Task: estimate the PBE result for a CsCl-type SmRh(110) slab.
Answer: surface energy γ 1.09 J/m^2